Task: estimate the HSE06 result for Zn on Si's site next to interstitial C in diamond cubic Si (Fd-3m) (charge -1, spin 1/2, about C2v symmetry, nucleus: Si with 4 Si at 2.37 to 2.46 Å, 3.84 Å from the atom with the most spin, mean of 2 alike) (remark: a lower, rearranged state exists; the isotropic part lacks core polarization).
Answer: weakest principal silicon-29 hyperfine coupling 6.40 MHz, intermediate-magnitude principal value of the ²⁹Si hyperfine tensor 6.47 MHz and ²⁹Si principal hyperfine coupling constant of largest magnitude 6.57 MHz

Task: estimate the HSE06 result for Fe at the Si position in 4H-carborundum (4H polytype, charge +1, spin 3/2, on the hexagonal site of Si, about C3v symmetry, nucleus: Si with 4 C at 1.87 to 1.91 Å, 3.09 Å from the atom with the most spin, mean of 6 alike) (remark: the ground state is unsure; the isotropic part lacks core polarization).
Answer: weakest principal silicon-29 hyperfine coupling -8.92 MHz, intermediate-magnitude principal value of the ²⁹Si hyperfine tensor -9.54 MHz and ²⁹Si principal hyperfine coupling constant of largest magnitude -11.2 MHz

Q: What does HSE06 give for Cr at the Si position in beta-trisilicon tetranitride (P63/m) (charge -1, spin 3/2, about Cs symmetry, nucleus: Si with 4 N at 1.68 to 1.75 Å, 3.01 Å from the atom with the most spin) (remark: the isotropic part lacks core polarization)?
A: The weakest principal silicon-29 hyperfine coupling is -4.52 MHz, the intermediate-magnitude principal value of the ²⁹Si hyperfine tensor is -4.91 MHz and the ²⁹Si principal hyperfine coupling constant of largest magnitude is -6.83 MHz.

Task: estimate the HSE06 result for Ge on Si's site in alpha-quartz SiO2 (P3221) (charge -1, spin 1/2, about C1 symmetry, nucleus: Si with 4 O at 1.58 to 1.63 Å, 3.22 Å from the atom with the most spin) (remark: a lower, rearranged state exists; the isotropic part lacks core polarization).
Answer: weakest principal silicon-29 hyperfine coupling -25.2 MHz, intermediate-magnitude principal value of the ²⁹Si hyperfine tensor -25.2 MHz and ²⁹Si principal hyperfine coupling constant of largest magnitude -28.9 MHz